Computed values

Within GGA-PBEsol, neutral interstitial vanadium in Ba1 F6 In1 V1 (No. 156) (calculated in a cell of 27 atoms) is found to have a M_tot per cell of 11 μB and a highest spin moment of any atom of 2.135 μB. A neutral P vacancy in B6PAs3Sb2 (P3m1) (48-atom cell) was studied in r2SCAN+D4, where its M_tot per cell equals 1 μB. Ti substituting for Ba in BaZrO3 (I4/mcm) (1 in 6) was studied in GGA-PBEsol, where its M_tot per cell equals 1.998 μB and its highest spin moment of any atom equals 1.021 μB. A Nb dopant on a W site in Mo1 Se2 Te2 W1 (No. 164) (sublattice concentration 1/6) was studied in r²SCAN (remark: doubtful), where its M_tot per cell equals 0.206 μB and its highest spin moment of any atom equals 0.047 μB. A neutral missing Ga atom in Cs1 Ga1 S3 (No. 14) (calculated in a cell of 40 atoms) was studied in r²SCAN, where its M_tot per cell equals 1 μB and its highest spin moment of any atom equals 0.389 μB. A Sb dopant on a Zn site in melilite-type Sr2ZnSi2O7 (sublattice concentration 1/4) was studied in GGA-PBEsol, where its M_tot per cell equals 1 μB and its highest spin moment of any atom equals 0.186 μB. A Mn dopant on an Ag site in Ag2 Mg1 Se4 Sn1 (No. 121) (sublattice concentration 1/10) was studied in r2SCAN+rVV10 (remark: doubtful: the moment doesn't fit the electron count, so bands are partly filled on this k-mesh), where its M_tot per cell equals 4.338 μB and its highest spin moment of any atom equals 4.372 μB. A neutral missing S atom (next to 1 Hf and 2 V) in Hf2 S8 Sn1 V1 (No. 10) (calculated in a cell of 36 atoms) was studied in r2SCAN+D3(BJ), where its M_tot per cell equals 5 μB and its highest spin moment of any atom equals 1.860 μB. Within r²SCAN, an Al dopant on a Sn site in Ge1 N2 Sn1 (No. 46) (sublattice concentration 1/8) is found to have a M_tot per cell of 1 μB and a highest spin moment of any atom of 0.059 μB. An In dopant on a Zn site (site 4 of 4) in Mg4 S5 Se3 Zn4 (No. 156) (sublattice concentration 1/12) was studied in r²SCAN (remark: doubtful), where its M_tot per cell equals 0.094 μB and its highest spin moment of any atom equals 0.008 μB. Neutral interstitial Ni in Cd1 F6 Ni1 (No. 148) (calculated in a cell of 32 atoms) was studied in PBEsol+SOC, where its M_tot per cell equals 4.005 μB, its highest spin moment of any atom equals 1.575 μB and its maximum absolute site-resolved orbital moment m_orb equals 0.142 μB. Within LDA, a neutral missing Br atom (2-fold site) in Br3 K1 (No. 166) (calculated in a cell of 32 atoms) (remark: doubtful: the moment doesn't fit the electron count, so bands are partly filled on this k-mesh) is found to have a M_tot per cell of 0.871 μB and a highest spin moment of any atom of 0.273 μB.